4H-silicon carbide, interstitial Mo atom (Mo_i) / DD-RSH-CAM (remark: a lower state may be missing; this method missed its lab check on levels) / emission FWHM at 300 K for hole capture in charge state 0: 0.45 eV
amorphous InGaZnO4 of low density (5.24 g/cm³), O atom (bonded to 1 In, 1 Ga and 2 Zn; to 1 In, 1 Ga and 1 Zn without the defect; 3.10 Å from the defect) at interstitial H (charge -1; as H on metal; nearest metals Zn at 1.7 Å, Zn at 1.8 Å, Ga at 3.3 Å, In at 3.5 Å and In at 3.6 Å) / LAK on r2SCAN geometries (remark: such values missed their lab check; a learned potential made the glass; usually not the lowest form at this charge; includes a lasting rearrangement of the glass) / ¹⁷O C_Q: -2.82 MHz
amorphous Si3N4 with 4.3 NH2 and 4.3 NH per nm², reaction [C5H9O2]* + Mo(CO)6 → [C5H9O2]Mo(CO)5* + CO at a full inhibitor layer of pivalic acid (bound by tBuCOOH + NH2* → C5H9O2* + NH3; 3.4 per nm²), 1.16 nm² cell / optB88-vdW//r2SCAN+rVV10 (remark: not checked against measurements; from a constrained structure, not a true saddle; its edge-sharing tetrahedra may be unusually reactive; one patch of a glass that a learned potential made; the slab has a lower form) / energy of the transition state with respect to the separated reactants: 1.25 eV / activation energy Ea referenced to the adsorbed state: 1.74 eV
a-In–Ga–Zn–O with cation ratio In:Ga:Zn = 2:1:3, Zn atom (bonded to 5 O; 3.08 Å from the defect) at an O vacancy (charge +2; the missing O was bonded to 1 In and 2 Zn; nearest metals Zn at 2.2 Å, Zn at 2.3 Å, In at 2.4 Å, Zn at 3.1 Å and In at 3.1 Å) / r²SCAN (remark: such values missed their lab check; a learned potential made the glass; the sign means little, as η is near 1) / zinc-67 quadrupolar coupling C_Q: -19.9 MHz / electric field gradient asymmetry parameter: 0.91
amorphous WO3 surface bearing 4.1 OH groups per square nanometer, a model of the native oxide on W metal, reaction Mo(NtBu)2(NMe2)2 → Mo(NtBu)2(NMe2)* + NMe2* (Mo(NtBu)2(NMe2)2 = bis(tert-butylimido)bis(dimethylamido)molybdenum), 1.46 nm² supercell / r2SCAN+rVV10 (remark: one patch of a glass that a learned potential made) / Bader atomic charge of the W atom taking part in the reaction, at the transition state: 3.00 e / Bader atomic charge of the O atom taking part in the reaction, at the transition state: -1.08 e / Bader atomic charge of the Mo atom taking part in the reaction, at the transition state: 2.31 e / Bader atomic charge of the N atom taking part in the reaction, at the transition state: -1.18 e
Si-O scission by HO2⁻(aq) (no O-O scission in the anion, SiO2 modeled as the cluster SiF3-OSi(OH)3), associative pathway, 3 additional explicit waters, etchant concentration 1 mol/L / ωB97M-V/SMD//B3LYP-D4 (remark: this method missed its lab check) / reactant complex (RC) electronic energy relative to infinitely separated reactants: -92.5 kJ/mol / electronic energy change from the separated reactants to the first transition state (forming the Si-O bond): -88.6 kJ/mol / ΔEel (separated reactants → INT1 adduct): -94.1 kJ/mol / ΔE(TS2, H transfer) relative to separated reactants: -91.3 kJ/mol / electronic energy of the addition intermediate Int2 relative to the separated-reactant asymptote: -144.6 kJ/mol / electronic energy of TS3 (Si–O bond formation) relative to separated reactants: -118.9 kJ/mol
a 3-atom Ti cluster on bare MgO(100), unreacted with the surface / r2SCAN+rVV10 (remark: this method missed its lab check) / energy of the heaped or upright form less the flat-lying form: 1.34 eV
the reactant complex of the gas-phase insertion Pt(CH3)3Cp + SiH2 → Pt(SiH2CH3)(CH3)2Cp, singlet / PBE0-D3(BJ)//ωB97X-D3(BJ) (remark: not checked against measurements) / H_rel (298 K, separated reactants as zero): -34.3 kJ/mol
Pt(111) with 0.9 Cl per nm² on its terrace, etch step *Pt + *Cl → PtCl(g) (the Pt is an adatom, and takes Cl from the terrace), 1.07 nm² cell / RPBE//r2SCAN+rVV10 (remark: not checked against measurements; its electronic state is in doubt; the saddle may be that of another motion) / kinetic barrier: -0.01 eV / activation energy of the reverse reaction, measured from the adsorbed products: 0.57 eV
amorphous In-Ga-Zn oxide (In:Ga:Zn = 3:1:2), O atom (bonded to 1 In, 1 Ga and 1 Zn at 1.92 to 2.05 Å), defect-free, quenched sample 5 / r²SCAN (remark: such values missed their lab check; a learned potential made the glass) / ¹⁷O C_Q: 4.45 MHz / electric field gradient asymmetry parameter: 0.25
gaseous CH3CF2CH3, name: 2,2-difluoropropane / binary-encounter-Bethe (BEB) theory on Hartree-Fock orbitals with an ωB97M-V threshold (remark: not checked against measurements) / total electron ionization cross section at 12 eV: 0.000253 Å² / total electron ionization cross section at 15 eV: 0.194 Å² / total electron ionization cross section at 20 eV: 1.51 Å² / total electron ionization cross section at 30 eV: 4.36 Å² / total electron ionization cross section at 50 eV: 7.35 Å² / total electron ionization cross section at 70 eV: 8.41 Å²
reaction Si2H6* + Cl* → SiH3SiH2* + HCl* on Mo/Si-terminated tetragonal MoSi2(110) / rev-vdW-DF2 (remark: this method missed its lab check; an adsorbate has partly split) / reaction barrier referenced to the separately adsorbed reactants: 1.09 eV
CH2F2 on Si(100)(2×1) with a single OH and a single H on each dimer, the OH groups aligned on one side of the row, undissociated, 0.85 molecules/nm² / r2SCAN+rVV10 (remark: not checked against measurements) / E_slab+ads − E_slab − E_ads,free: -0.35 eV
a-In–Ga–Zn–O with cation ratio In:Ga:Zn = 1:3:6, O atom (bonded to 1 In and 2 Zn; to 1 In and 3 Zn without the defect; 3.11 Å from the defect) at interstitial H (charge -1; as a hydroxyl; nearest metals Zn at 2.4 Å, Zn at 2.7 Å, In at 2.7 Å, In at 2.7 Å and In at 2.8 Å) / LAK on r2SCAN geometries (remark: such values missed their lab check; a learned potential made the glass; metals trap two of the electrons, and in HSE06 such forms are almost never as stable as charge +1; includes a lasting rearrangement of the glass) / ¹⁷O C_Q: 3.96 MHz
clean Ru(0001) surface, reaction Hf(NEtMe)4 → C12H31HfN4* + H* (by C-H scission; Hf(NEtMe)4 = tetrakis(ethylmethylamido)hafnium) at a full inhibitor layer of butanethiol (bound by BuSH → C4H9S* + ½ H2; 5.7 per nm²), 1.57 nm² supercell, gas pressure 10 Pa / transition-state theory on rev-vdW-DF2//r2SCAN+rVV10 (remark: not checked against measurements; from a constrained structure, not a true saddle; with estimated vibrations) / Arrhenius activation energy referenced to the adsorbed state at 250 °C: 5.96 eV / log k (base 10, k in s⁻¹) for the surface reaction from the adsorbed state at 250 °C: -47.6 / log10 of the reactive sticking probability at 250 °C: -63.6
(-111)-oriented monoclinic HfO2 after surface hydroxylation (2.3 × 10¹⁴ terminal and 2.3 × 10¹⁴ bridging OH groups/cm²), C atom (bonded to 2 H and 2 C) of intact adsorbed (3-aminopropyl)triethoxysilane, coverage = 0.76/nm2 / r2SCAN ΔSCF on r2SCAN+rVV10 geometries (remark: not checked against measurements; partly dissociated, with a bond stretched by over 18%; a bond of the surface opens) / core-level C 1s binding-energy shift (relative to C bonded to 2 H and 2 C in gaseous APTES): -0.39 eV / initial-state part of the C 1s shift (relative to C bonded to 2 H and 2 C in gaseous APTES): 0.70 eV / final-state (screening) part of the C 1s shift (relative to C bonded to 2 H and 2 C in gaseous APTES): -1.09 eV
TiN(100) (clean surface), tricarbonyl(cycloheptatriene)molybdenum adsorbed on a full inhibitor layer of acetic acid (bound by AcOH → C2H3O2* + ½ H2; 5.6 per nm²), 1.78 nm² supercell / transition-state theory on r2SCAN+rVV10 (remark: not checked against measurements; with estimated vibrations) / Ea(molecular desorption, 250 °C) in the Arrhenius rate law: 0.53 eV / lg(A/s⁻¹) for desorption of the undissociated molecule, T = 250 °C: 17.9 / log10 of the molecular desorption rate constant in s⁻¹ at 150 °C: 11.6 / log10 of the molecular desorption rate constant in s⁻¹ at 250 °C: 12.8
RuAl [Pm-3m], randomly placed interstitial N atoms, 2.8 per 100 lattice sites, atoms at rest, averaged over directions / r2SCAN + Kubo-Greenwood on PBEsol geometries (remark: not checked against measurements) / ρ0: 10.9 μΩ-cm / residual resistivity per unit defect concentration: 3.9 μΩ cm per % of sites
amorphous In-Ga-Zn oxide (In:Ga:Zn = 1:4:1), Ga atom (bonded to 5 O at 1.84 to 2.03 Å), defect-free, quenched sample 1 / LAK on r2SCAN geometries (remark: such values missed their lab check; a learned potential made the glass) / nuclear quadrupole coupling constant C_Q of ⁷¹Ga: -20.6 MHz
Br in place of one Si atom 2.1 Å below the Ru/Si-terminated CsCl-type RuSi(110) surface / r2SCAN+rVV10 on rescaled rev-vdW-DF2 geometries (remark: the same calculation in rev-vdW-DF2 missed its lab check on pure metals) / reaction energy for substituting Br for Si, consuming HBr(g) and yielding ½ H2(g) and Si(s): 5.31 eV / E_seg (vs. equivalent site 4.2 Å deep, negative when this site is preferred): -0.24 eV
gas-phase reaction AlMe2(tBu) → AlMe2 + tBu / a collision-limit estimate on ωB97M-V//PBE0-D3(BJ) (remark: not checked against measurements) / log10 of the upper-bound first-order rate constant (s⁻¹) in the high-pressure limit at 200 °C: -13.9 / log10 of the upper-bound first-order rate constant (s⁻¹) in the high-pressure limit at 300 °C: -8.1 / log10 of the upper-bound first-order rate constant (s⁻¹) in the high-pressure limit at 400 °C: -4.1
α-cristobalite SiO2(101) with 4.9 single silanols per nm², reaction O-H* + Si2H6 → O-SiH2(SiH3)* + H2 (first ligand exchange), 1.63 nm² cell / transition-state theory on HSE06-D3(BJ)//r2SCAN+rVV10 with a ωB97M-V cluster correction (remark: r2SCAN+rVV10 missed its lab check on barriers) / log10 reaction rate (s⁻¹ per free site, from the gas, 1 Torr, 100 °C): -16.6 / log10 reaction rate (s⁻¹ per free site, from the gas, 1 Torr, 200 °C): -12.8 / log10 reaction rate (s⁻¹ per free site, from the gas, 1 Torr, 300 °C): -10.3 / log10 reaction rate (s⁻¹ per free site, from the gas, 1 Torr, 400 °C): -8.5 / log10 of the first-order rate constant in s⁻¹ for barrier crossing from the adsorbed state at 100 °C: -11.2 / log10 of the first-order rate constant in s⁻¹ for barrier crossing from the adsorbed state at 200 °C: -6.5
TS for inward diffusion of F at Si-terminated TaSi2(10-12), fluorine coverage 1.0 nm⁻², connecting the most favorable sites at most 2.15 Å and 2.15–4.3 Å beneath the surface / rev-vdW-DF2 (remark: the saddle leads to a state with a displaced host atom) / F height above the topmost atoms of the clean surface: -3.12 Å / distance between F and the closest Si atom: 1.79 Å / distance between F and the closest Ta atom: 2.06 Å / QTAIM charge of F: -0.95 e
reaction MoO2(acac)2(g) + 2 N2H4(g) → Mo(s) + 4 HCN(g) + 6 CO(g) + 9 H2(g), acac: acetylacetonate / ωB97M(2) with measured sublimation enthalpies (remark: the same calculation in ωB97M-V missed its lab check) / reaction enthalpy at 298 K: 9.91 eV
organosilicate glass (SiCOH) with CH2 as a quarter of its bridges (modelled as Si32C16O48H32), one HCl molecule, at one cell's bottleneck, in a ring of 10 Si, 3 C and 7 O atoms, centred 1.3 Å from the nearest atom of the undisturbed glass, closest contact H to O 1.71 Å / PBE0-D3(BJ) on r2SCAN+rVV10 geometries (remark: not checked against measurements; the glass is a bond-switching model; the top is approximate, as no saddle converged) / Ea for permeation (highest transition state on the easiest route through the glass vs. the free gas): 1.05 eV / overall diffusion barrier along the optimal minimum-energy path (MEP) through the glass, referenced to the lowest-energy site: 1.54 eV
gas-phase dissociative ionization e⁻ + IrCp(C2Me2) → IrCp + MeC≡CMe⁺ + 2 e⁻, C2Me2: 2-butyne / B2GP-PLYP-D3(BJ)//ωB97X-D3(BJ) (remark: not checked against measurements) / thermochemical threshold at 0 K: 13.98 eV
β-Ga2O3 [C2/m], C on O's site, charge -2, on the O site with 4 Ga at 1.87 to 2.07 Å, atom: Ga with 1 C at 1.92 Å and 5 O at 1.97 to 2.32 Å, 1.9 Å from the defect / r2SCAN ΔSCF (remark: such values missed their lab check, which had only other elements) / Ga 2p binding energy shift with respect to the corresponding site in the pristine bulk: -1.56 eV / Ga 2p core-level binding energy shift relative to the average over Ga sites in the perfect crystal: -1.61 eV / initial-state Ga 2p binding-energy shift with respect to the corresponding site in the pristine crystal: -1.24 eV / final-state contribution to the Ga 2p core-level shift relative to the same site in the perfect crystal: -0.32 eV
the reaction SiCl2I* → SiCl2* + I* on Si-terminated C49-TiSi2(021) (axes a < c < b) / harmonic transition-state theory on rev-vdW-DF2 (remark: this method missed its lab check on barriers) / 300 °C reverse rate constant per site at unit coverages, log10(k/s⁻¹): 3.4
gas-phase dissociative electron attachment e⁻ + BMe2F → BMeF + CH3⁻ / PBE0-D3(BJ)//ωB97X-D3(BJ) (remark: not checked against measurements) / thermochemical threshold at 0 K: 4.48 eV
NH2 on pristine freestanding graphene, undissociated, 0.77 molecules/nm² / r2SCAN+rVV10 / E_def,surf: 1.28 eV / molecular deformation energy on adsorption: 0.01 eV / adsorbate-surface interaction energy E_int at the adsorbed geometry: -1.45 eV / ΔEc,nl on adsorption (nonlocal dispersion term): -0.11 eV / change in zero-point energy upon adsorption: 0.23 eV / harmonic wavenumber of the highest-frequency adsorbate mode: 3518 1/cm
a-In–Ga–Zn–O with cation ratio In:Ga:Zn = 1:3:2, O atom (bonded to 1 In, 1 Ga and 1 Zn at 1.85 to 2.08 Å) (the higher in coupling of 2 such), quenched structure 4, no defects / r²SCAN (remark: such values missed their lab check; a learned potential made the glass) / ¹⁷O C_Q: 5.12 MHz / electric field gradient asymmetry parameter: 0.43
Te_S defect in a free-standing 2H-WS2 monolayer / rev-vdW-DF2 / thermodynamically stable charge state with the Fermi level at mid-gap: 0.00 e